Calculated properties

* PrMo2Si2C [P4/mmm], -0.75% equibiaxial strain in (001): r²SCAN+rVV10 density of states N(E) averaged over approximately EF ± 0.2 eV 0.457 states/eV per atom, total energy per atom referenced to zero strain 2.671 meV per atom, average in-plane stress (tensile positive) -3.485 GPa
* AuPSe2 [Pm], cell parameters taken from AuPS2: PBEsol+D3(BJ) density of states N(E) averaged over approximately EF ± 0.2 eV 0.336 states/eV per atom, average vF 3.490 10⁵ m/s
* Pt3CuAl4 [Pmmm]: vdW-DF-cx density of states N(E) averaged over approximately EF ± 0.2 eV 0.281 states/eV per atom
* Cr4WC4N [R-3m]: r2SCAN meta-GGA density of states N(E) averaged over approximately EF ± 0.2 eV 0.519 states/eV per atom, near-EF spin polarization 68.14 %, maximum site-projected spin moment 2.373 μB